Simulation summary

According to r2SCAN+rVV10, the polar Pca2₁ phase of HfO2 with 6.25 cat.% Nd and compensating vacancies on 1.56% of O sites ((111) film at +2% biaxial strain, one quasi-random Hf30Nd2O63 cell, single domain, axis 1 the long one and 3 along the polarization as counted from fluorite) (remark: not checked against measurements) has an e33 of -1.63 C/m2, an e31 of -2.77 C/m2, an e32 of -2.01 C/m2, an e15 of -0.45 C/m2 and an e24 of 0.60 C/m2. At the RPBE//r2SCAN+rVV10 level, the etch step *TiF2 + HF(g) → *TiF2-F + H (on 1 O) (HF splitting its H-F bond) on TiO2(110) (rutile, fluorinated, terminal F: 5.2 nm⁻², bridging F: 5.2 nm⁻²) (at a site where one Ti atom starts bonded to O at 1.86, O at 1.90, O at 1.90, O at 2.02, F at 1.97, F at 1.97 Å, 1.15 nm² cell) (remark: not checked against measurements; sensitive to the slab's thickness; the surface is metastable, as it has a lower form) shows an activation energy from the adsorbed state of 1.57 eV, a transition-state energy vs. reactants at infinite separation of 1.62 eV, an energy barrier for the back reaction of 0.55 eV and an overall barrier (largest rise from any state to a later one) of 1.62 eV. At the r2SCAN ΔSCF on r2SCAN+rVV10 geometries level, a surface Mo atom (bonded to 2 O and 10 Mo, and to C of the adsorbate; 1.1 Å below the adsorbate-free surface's top heavy atom) beside reacted AlMe2Cl (split into CH3AlCl (on Mo and O) and CH3 (on Mo)) on p(2×1)-O/Mo(110) (0.5 ML, threefold hollow) (coverage 0.89 per nm²) (remark: its lab check passed, but had no case like this; other products may be lower) shows a binding energy of the Mo 3d5/2 photoemission line (zero at the Fermi level, calibrated using one measured line) of 228.35 eV, a Mo 3d5/2 relative binding energy (substrate line set to zero) of 0.46 eV, a Mo 3d5/2 XPS shift due to initial-state effects, measured from the substrate's own peak of 0.55 eV and a core-hole screening contribution to the Mo 3d5/2 BE shift relative to the substrate signal of -0.09 eV. At the r2SCAN+rVV10 level, the etch step (*Si)SiH2Cl → *SiH + SiHCl(g) (SiHCl leaving) on Si(111), with one H on each top Si atom (1.15 nm² cell) shows a bond distance of the new Si–H bond in the final state of 1.50 Å. At the r2SCAN ΔSCF level, a Ga atom (neighbours O at 1.81, 1.82, 1.82 and 1.92 Å; nearest metal Zn at 2.89 Å; 2.36 Å from the defect) at interstitial H (charge +1; as a hydroxyl; nearest metals Ga at 2.4 Å, Zn at 2.6 Å, Ga at 2.6 Å, In at 2.7 Å and In at 2.7 Å) in a-InGaZnO4 model prepared by cooling at 270 K/ps (remark: not checked against measurements; a learned potential made the glass; without the cell's charged background, about 0.2 eV higher per unit of positive charge) shows a Ga 2p binding energy relative to the average for gallium in the defect-free film of 0.23 eV. At the transition-state theory on optB88-vdW//r2SCAN+rVV10 level, the reaction Hf(NEtMe)4 → C12H31HfN4* + H* (by C-H scission; Hf(NEtMe)4 = tetrakis(ethylmethylamido)hafnium) at a full inhibitor layer of butylphosphonic acid (bound by BuPO3H2 → PC4H10O3* + ½ H2; 5.4 per nm²), less one molecule per cell, on W(110) (clean surface) (1.48 nm² cell, gas at 10 Pa) (remark: not checked against measurements; a higher saddle may lie on the way; an unconfirmed saddle; the reference layer relaxed to a lower form; with estimated vibrations) shows a log10[k(250 °C)/s⁻¹] for the adsorbed precursor state reacting of -15.2. According to RPBE//rev-vdW-DF2, an adlayer of NH3 on Si-terminated MnP-type RhSi(011) (axes b < a < c) (1.58 nm² cell) (remark: not checked against measurements; at best metastable in rev-vdW-DF2) has a mean adsorption energy (per adsorbate, negative for favorable adsorption) at a surface density of 5.1 nm⁻² of -0.25 eV. According to ωB97M-V//ωB97X-D3(BJ), the gas-phase dissociative electron attachment e⁻ + Ge(OH)(OiPr) → Ge(OiPr) + OH⁻ (remark: not checked against measurements) has a 0 K thermochemical threshold energy of 2.80 eV.